Simulation summary

Q: What does PBE give for rhombohedral CdSm2YZn4 (space group R-3m) (under uniaxial strain of -2% in the [0001] direction)?
A: The N(E) within ~0.2 eV of E_F is 1.827 states/eV per atom, the spin polarization near E_F is 69.66 % and the largest on-site spin moment is 5.575 μ_B.

Task: estimate the PBE result for a 2D slab of S4WZr.
Answer: N(E) within ~0.2 eV of E_F 0.585 states/eV per atom

Q: What does WC give for cubic Cl6KLiW (space group F-43m)?
A: The N(E) within ~0.2 eV of E_F is 0.958 states/eV per atom.

Task: estimate the r2SCAN result for tetragonal CGe3 (space group P-4m2) (remark: doubtful).
Answer: N(E) within ~0.2 eV of E_F 0.034 states/eV per atom

Task: estimate the PBE result for tetragonal CuW (space group P4/mmm).
Answer: N(E) within ~0.2 eV of E_F 0.812 states/eV per atom and average electron speed at the Fermi level 4.758 10⁵ m/s

Task: estimate the SCAN result for TiTaW6 (space group Pmmm) (-0.8% biaxial strain in the (001) plane).
Answer: N(E) within ~0.2 eV of E_F 0.487 states/eV per atom

Q: What does PBEsol give for Pt3NiGe2Si2 (space group Pm) (+3% biaxial strain in the (001) plane, other dimensions held)?
A: The N(E) within ~0.2 eV of E_F is 0.277 states/eV per atom, the energy relative to the unstrained structure is 29.61 meV atom⁻¹ and the direction-averaged in-plane stress σ_ip (positive for tension) is 10.05 GPa.

Q: What does r2SCAN give for tetragonal O4TiV (space group I-4m2) (+3.6% (001) biaxial strain)?
A: The N(E) within ~0.2 eV of E_F is 0.603 states/eV per atom, the spin polarization near E_F is 99.99 % and the largest on-site spin moment is 0.856 μ_B.